r²SCAN+rVV10 gives antipolar orthorhombic (Pbca) Hf0.25Zr0.75O2 with Mg on 6.25% of the cation sites and compensating vacancies on 3.12% of the O sites (stress-free, one quasi-random Zr23Hf7Mg2O62 cell) an effective number of nearest neighbors of Mg of 5.6, a mean bond length around Mg of 2.117 Å, an effective number of nearest neighbors of Zr of 6.7, a mean bond length around Zr of 2.143 Å, an effective number of nearest neighbors of Hf of 6.7 and a mean bond length around Hf of 2.122 Å. r²SCAN+rVV10 gives (Mg, Mo) co-doped monoclinic HfO2 (P21/c) with 6.25% Mg and 6.25% Mo on the cation sites (zero stress, one Hf28Mg2Mo2O64 special quasirandom structure (SQS)) an effective number of nearest neighbors of Mg of 5.6, a mean bond length around Mg of 2.105 Å, an effective number of nearest neighbors of Hf of 6.6, a mean bond length around Hf of 2.120 Å, an effective number of nearest neighbors of Mo of 6.2 and a mean bond length around Mo of 1.962 Å.